Calculated properties

r2SCAN+rVV10 run on Na2AgF6 in P21/c finished: E_form = -1.95 eV atom⁻¹
DFT-PBE run on V3Co in Pm-3n finished: atomic volume = 12.6 Å³/atom
DFT-HSE06 run on trigonal IrTeCl in P-3, trigonal finished: computed E_g = 1.67 eV
DFT-r2SCAN run on MnAuZn2 in Fm-3m finished: E_form = -0.19 eV atom⁻¹
DFT-PBE run on monoclinic YAu8In in Pm, monoclinic finished: atomic volume = 19.2 Å³/atom
r2SCAN+rVV10 run on CuAl2Cl7 in P-421m finished: D_calc = 2.19 g/cm³, formation energy ΔE_cp relative to the most competing phases = 63 meV/atom, cohesive energy = 3.63 eV atom⁻¹
DFT-r2SCAN run on tetragonal HfTa7WCu in P4/nmm, tetragonal finished: bulk elastic modulus = 196 GPa
DFT-PBE run on cubic FeNi6Ga in Fm-3m, cubic finished: D_calc = 8.76 g/cm³, formation energy ΔE_cp relative to the most competing phases = 14 meV/atom, cohesive energy = 4.68 eV atom⁻¹, Fermi-level density of states = 0.87 per eV per atom
r2SCAN+U run on monoclinic TlCrCl3 in C2/c, monoclinic finished: E_form = -1.30 eV atom⁻¹
DFT-r2SCAN run on tetragonal VNi3Be4 in P4/mmm, tetragonal finished: D_calc = 5.81 g/cm³, cohesive energy = 4.52 eV atom⁻¹, Fermi-level density of states = 0.41 per eV per atom
HSEsol run on monoclinic KAuS2 in P2/c, monoclinic finished: computed smallest direct band-gap energy E_g,dir = 2.74 eV, D_calc = 4.09 g/cm³, formation energy ΔE_cp relative to the most competing phases = 91 meV/atom
r2SCAN+rVV10 run on monoclinic LiUI6 in C2, monoclinic finished: maximum atomic magnetic moment μ_max = 1.43 μB, magnetization = 0.00 T, energy of the lowest non-ferromagnetic order relative to the ferromagnetic state = -3 meV per magnetic atom
DFT-r2SCAN run on Na4ZnO3 in P-1 finished: atomic volume = 14.2 Å³/atom
the learned potential PET-MAD run on LuAuBe in P63/mmc finished: MLIP energy of the lowest competing structure found relative to the crystal (both relaxed with the same MLIP) = -40 meV/atom
DFT-PBE run on Tl3BSe3 in P21/m finished: computed smallest direct band-gap energy E_g,dir = 1.35 eV
DFT-r2SCAN run on double perovskite Sr2ZnIrO6 in P2_1/c, monoclinic finished: atomic volume = 12.4 Å³/atom